## InxMo1−xN (x = 0.875) (space group P6_3mc), statistically disordered mixed crystal
r²SCAN results
volume per atom: 15.5 A^3/atom

## zinc-blende AlAs (space group F-43m), As antisite on the Al site (As_Al), in the growth that favours it most
r2SCAN with HSE06 band edges results
formation energy with the Fermi level at midgap: 1.40 eV

## Bi3(TeO6)(BO3) (space group P6_3), (11-20) slab, Bi termination above Bi and 2 O, from the bulk band edges
r²SCAN results
electron affinity χ: 2.98 eV

## Sc2Nb (100) (space group C2/m), ScNb termination above Sc
r²SCAN results
azimuthally averaged tensile surface stress: 1.1 N/m

## Sr2Ir (331) (space group Fm-3m), Sr termination above Ir
r²SCAN results
azimuthally averaged tensile surface stress: 1.2 N/m

## CuAu-type NiPt, isolated Sc solute atom
r²SCAN results
remark: it replaces Ni; with a chemical potential of -0.16 eV for the replaced atom
ΔH_sol (elemental solute reference): -2.86 eV

## alumotantite (AlTaO4), (010) slab, 2 O termination above Al
r²SCAN results
outward shift δz of outer O atoms with respect to mid-slab: 0.06 Å

## GaSb, interstitial H diffusion, zinc-blende, q = -1
CCSD(T) embedded in RPA+ results
3D migration barrier: 0.95 eV